We ran binary-encounter-Bethe (BEB) theory on G0W0 levels//ωB97X-D3(BJ) on gaseous SnCl4(PMe3) (name: tetrachloro(trimethylphosphine)tin) (remark: not checked against measurements) and found that its 12 eV total electron ionisation (EI) cross-section is 0.880 Å², its 15 eV total electron ionisation (EI) cross-section is 4.73 Å², its 20 eV total electron ionisation (EI) cross-section is 12.1 Å², its 30 eV total electron ionisation (EI) cross-section is 22.2 Å², its 50 eV total electron ionisation (EI) cross-section is 29.6 Å² and its 70 eV total electron ionisation (EI) cross-section is 30.6 Å².